Simulation summary

P at a Σ = 5 (001) twist boundary in fcc Rh (most energetically favourable interstice, solute density of one atom per 0.72 nm²) was studied in r2SCAN (remark: this method missed its lab check), where its ΔE_seg (bulk Rh substitutional reference, negative = exothermic segregation) equals -1.27 eV.